DFT results

crystal  symmetry  system  method  remark  result
calcium zinc oxysulfide  P6_3mc  under uniaxial strain of -1.5% in the [11-20] direction  PBEsol  -  energy relative to the unstrained cell 1.240 meV/atom; uniaxial stress, positive in tension -1.573 GPa
Ca4Cu2SbAsBi2  Cm  -  PBEsol  -  density of states within about 0.2 eV of the Fermi level 0.489 states/eV per atom
YLaNi4Ga2  P-6m2  -  PBEsol  -  energy of formation -0.5 eV/atom
HfTi2Au9  P-3m1  -  r2SCAN+D3(BJ)  -  net moment 0.3 μB/atom
Lu2PtPd  Fm-3m  -  r2SCAN  -  Poisson's ratio (Hill average) 0.343; longitudinal speed of sound in a polycrystal 3.629 km/s; transverse speed of sound in a polycrystal 1.776 km/s; elastic Debye temperature 219.2 K
Pd2CuSn  P4/mmm  -  r2SCAN  -  density of states within about 0.2 eV of the Fermi level 0.382 states/eV per atom; mean Fermi velocity 7.124 10⁵ m/s; Drude plasma energy (mean over directions) 6.477 eV; Drude plasma energy (in the basal plane) 5.649 eV; Drude plasma energy (along c) 7.875 eV; resistivity times mean free path, ρλ (mean over directions) 10.30 10⁻¹⁶ Ω m²
Ga5PAs4  I-4  -  PBEsol  -  volume 22 Å³/atom
CdBe4Te5  I-4m2  -  PBEsol  -  static permittivity 10
Sr2MnSnO6  I4/m  +1.2% biaxial strain parallel to (001)  HSE06  -  net moment 0.3 μB/atom
Sr3CaO4  Pm-3m  under uniaxial strain of -1% in the [001] direction  RS-DDH  -  calculated band gap 5.6 eV
CrFe4Cu  F-43m  -  r2SCAN+rVV10  -  energy of formation 0.5 eV/atom
Ta4C2PS  P-6m2  keeping the V4C2PS lattice  PBEsol  -  phonon-limited resistivity at 300 K 14 μΩ cm
Ga5N2PAs2  R3m  -  PET-OMAD-S (machine-learned potential)  -  volume 17 Å³/atom
zirconium orthogermanate  I4_1/amd  -  optPBE-vdW  -  lowest optical phonon at the zone centre (negative if imaginary) 101.6 cm⁻¹
Mg2Hf2AsP3  Pm  -  r2SCAN  -  volume 19 Å³/atom
Sn7Pb  P-43m  -  PET-MAD-S 1.6 (machine-learned potential)  -  bulk modulus 37 GPa
AlIr2Sn2  P-3m1  -  vdW-DF2  doubtful: it relaxed to a cell whose proportions differ from the given one's by over 8%  calculated band gap 0.0 eV
V2TiReS8  Pmm2  -  rVV10  -  density of states within about 0.4 eV of the Fermi level 0.287 states/eV per atom; spin polarisation near the Fermi level 34.26 %; shear modulus (Hill average) 28.57 GPa; Young's modulus (Hill average) 72.74 GPa; largest spin moment on one atom 0.797 μB; Poisson's ratio (Hill average) 0.273
TiVTa2O8  Imm2  -  r2SCAN  -  energy of formation -3.1 eV/atom
Ca2CdO3  P-3m1  -  AFQMC  -  cohesive energy 4.727 eV/atom
RbSrSb  P4/nmm  -  WC  -  lowest optical phonon at the zone centre (negative if imaginary) 29.11 cm⁻¹
Hf2PbSiO8  Cmm2  -  PBEsol  -  energy of formation -2.6 eV/atom
cubic dititanium carbide  -  -  r2SCAN  -  bulk modulus 148 GPa
Ba2AgCuTe2F2  P-4m2  -  HSE06  -  calculated band gap 2.4 eV